According to DFT (PBE), neutral v_V (site 2 of 2) in VN [P6_3/mmc] (32 atoms/cell) has a mean outward relaxation of the nearest neighbours around the defect of 0.036 Å and a maximum displacement of a host atom from its unrelaxed position of 0.093 Å. According to DFT (PBE), neutral V_As in Cu2Sb-type Fe2As (24 atoms/cell) has a mean outward relaxation of the nearest neighbours around the defect of -0.285 Å and a maximum displacement of a host atom from its unrelaxed position of 0.566 Å. At the DFT (PBE) level, neutral V_S (site 3 of 5) in Zn2Cd4S5Se [P1] (24 atoms/cell) shows a mean outward relaxation of the nearest neighbours around the defect of -0.224 Å and a maximum displacement of a host atom from its unrelaxed position of 0.778 Å. According to DFT (PBEsol), neutral V_Ta (site 1 of 2) in Ta2LiNaO6 [R3] (40 atoms/cell) has a mean outward relaxation of the nearest neighbours around the defect of -0.204 Å and a maximum displacement of a host atom from its unrelaxed position of 0.754 Å. According to DFT (PBE), neutral V_As (site 2 of 3) in ordered GaP0.4As0.6 [Cm] (30 atoms/cell) has a mean outward relaxation of the nearest neighbours around the defect of -0.250 Å and a maximum displacement of a host atom from its unrelaxed position of 0.397 Å. At the DFT (PBE) level, neutral Bi_Sc in Fe2BiScO6 [R3] (40 atoms/cell) shows a mean outward relaxation of the nearest neighbours around the defect of 0.146 Å and a maximum displacement of a host atom from its unrelaxed position of 0.284 Å. At the r2SCAN meta-GGA level, neutral V_Li in PbMgLi2 [Fm-3m] (32 atoms/cell) shows a mean outward relaxation of the nearest neighbours around the defect of -0.216 Å and a maximum displacement of a host atom from its unrelaxed position of 0.439 Å. According to PBE+D3(BJ), neutral V_Te (site 3 of 4) in WSTe [P3m1] (36 atoms/cell) has a mean outward relaxation of the nearest neighbours around the defect of -0.076 Å and a maximum displacement of a host atom from its unrelaxed position of 0.098 Å. At the DFT (PBEsol) level, neutral W_Al (next to 8 Al, 2 Mo and 2 W) in Al12MoWTi2 [I4/mmm] (32 atoms/cell) shows a mean outward relaxation of the nearest neighbours around the defect of -0.007 Å and a maximum displacement of a host atom from its unrelaxed position of 0.034 Å. At the r2SCAN meta-GGA level, neutral V_N (4-fold site) in TaBiN2S [P-6m2] (30 atoms/cell) (remark: doubtful: the result may have an error that comes from the set-up or the analysis) shows a mean outward relaxation of the nearest neighbours around the defect of 0.288 Å. According to DFT (PBEsol), neutral V_Pt in Pt2Si3 [P6_3/mmc] (30 atoms/cell) has a mean outward relaxation of the nearest neighbours around the defect of -0.133 Å and a maximum displacement of a host atom from its unrelaxed position of 0.599 Å. According to DFT (PBEsol), neutral V_O (next to 2 Zr) in TiZrBa2O6 [P4mm] (30 atoms/cell) has a mean outward relaxation of the nearest neighbours around the defect of 0.034 Å and a maximum displacement of a host atom from its unrelaxed position of 0.068 Å. According to r2SCAN+D3(BJ), neutral Ti_Hf in TiHfSe2Te2 [P3m1] (24 atoms/cell) has a mean outward relaxation of the nearest neighbours around the defect of -0.062 Å and a maximum displacement of a host atom from its unrelaxed position of 0.075 Å. At the DFT (PBEsol) level, neutral V_O in rutile-type CrO2 (24 atoms/cell) shows a mean outward relaxation of the nearest neighbours around the defect of 0.183 Å and a maximum displacement of a host atom from its unrelaxed position of 0.275 Å. According to PBE+D3(BJ), neutral V_B (site 2 of 3) in Al2GaB3N6 [Cm] (36 atoms/cell) has a mean outward relaxation of the nearest neighbours around the defect of 0.290 Å and a maximum displacement of a host atom from its unrelaxed position of 0.409 Å. According to PBE+D3(BJ), neutral V_Mo (next to 3 S and 3 Se) in MoTiS2Se2 [P3m1] (36 atoms/cell) has a mean outward relaxation of the nearest neighbours around the defect of 0.028 Å and a maximum displacement of a host atom from its unrelaxed position of 0.167 Å. According to r2SCAN meta-GGA, neutral V_F in cubic ScF3 (32 atoms/cell) has a mean outward relaxation of the nearest neighbours around the defect of -0.036 Å and a maximum displacement of a host atom from its unrelaxed position of 0.059 Å. At the DFT (PBE) level, neutral N_Al in AlTi2N MAX phase (32 atoms/cell) shows a mean outward relaxation of the nearest neighbours around the defect of -0.018 Å and a maximum displacement of a host atom from its unrelaxed position of 0.094 Å. According to r2SCAN meta-GGA, neutral V_P (next to 3 Ca and 6 Li) in CaLiP [P31m] (27 atoms/cell) has a mean outward relaxation of the nearest neighbours around the defect of 0.048 Å and a maximum displacement of a host atom from its unrelaxed position of 0.110 Å. At the r2SCAN+rVV10 level, a neutral Te-on-Sb antisite (site 2 of 2) in GeGa2Sb2Te7 [P3m1] (36-atom cell) shows a mean outward relaxation of the nearest neighbours around the defect of 0.012 Å and a maximum displacement of a host atom from its unrelaxed position of 0.074 Å. According to DFT (PBEsol), neutral V_Ba in TiBaO3 [Pm] (30 atoms/cell) has a mean outward relaxation of the nearest neighbours around the defect of 0.040 Å and a maximum displacement of a host atom from its unrelaxed position of 0.097 Å. According to DFT (PBEsol), neutral V_Ga (next to 2 As and 2 P) in AlGa2P2As [Cm] (36 atoms/cell) has a mean outward relaxation of the nearest neighbours around the defect of -0.215 Å and a maximum displacement of a host atom from its unrelaxed position of 0.281 Å. According to DFT (PBEsol), a neutral S-on-Ag antisite (3-fold site) in Ag2S [Cmcm] (under -1% of biaxial strain in the (001) plane, 24-atom cell) has a mean outward relaxation of the nearest neighbours around the defect of -0.034 Å and a maximum displacement of a host atom from its unrelaxed position of 0.285 Å. At the DFT (PBEsol) level, a neutral Ta vacancy in TaNbW2 [P2/m] (32-atom cell) shows a mean outward relaxation of the nearest neighbours around the defect of -0.077 Å and a maximum displacement of a host atom from its unrelaxed position of 0.109 Å. At the r2SCAN meta-GGA level, a neutral Se vacancy (site 1 of 3) in beta-Ga2Se3 [Cc] (30-atom cell) shows a mean outward relaxation of the nearest neighbours around the defect of -0.151 Å and a maximum displacement of a host atom from its unrelaxed position of 0.738 Å. According to DFT (PBEsol), neutral V_N (site 1 of 3) in Al4N3P [P3m1] (32 atoms/cell) has a mean outward relaxation of the nearest neighbours around the defect of -0.115 Å and a maximum displacement of a host atom from its unrelaxed position of 0.462 Å. According to DFT (PBE), neutral Fe_Pt (next to 4 Fe, 4 Pt and 4 Sc) in Pt3Fe3TaSc [P-4m2] (biaxial ε_∥ = -1% on (001), 32 atoms/cell) has a mean outward relaxation of the nearest neighbours around the defect of -0.021 Å and a maximum displacement of a host atom from its unrelaxed position of 0.043 Å. According to DFT (PBEsol), neutral Cd_Mg in ordered Mg0.5Cd0.5Se [I-42d] (32 atoms/cell) has a mean outward relaxation of the nearest neighbours around the defect of 0.059 Å and a maximum displacement of a host atom from its unrelaxed position of 0.060 Å. According to r2SCAN meta-GGA, neutral Li_In (next to 4 Ag, 3 In and 7 Li) in In2AgLi2 [R3m] (35 atoms/cell) has a mean outward relaxation of the nearest neighbours around the defect of -0.077 Å and a maximum displacement of a host atom from its unrelaxed position of 0.370 Å. According to r2SCAN meta-GGA, neutral V_Y in YSc4N5 [C2/m] (50 atoms/cell) has a mean outward relaxation of the nearest neighbours around the defect of 0.122 Å and a maximum displacement of a host atom from its unrelaxed position of 0.135 Å. According to DFT (PBEsol), a neutral Si-on-Li antisite (13-fold site) in Li2Si [R-3m] (24-atom cell) has a mean outward relaxation of the nearest neighbours around the defect of -0.051 Å and a maximum displacement of a host atom from its unrelaxed position of 1.103 Å. According to DFT (PBEsol), neutral Ti_Al in AlTi2C MAX phase (32 atoms/cell) has a mean outward relaxation of the nearest neighbours around the defect of 0.003 Å and a maximum displacement of a host atom from its unrelaxed position of 0.033 Å.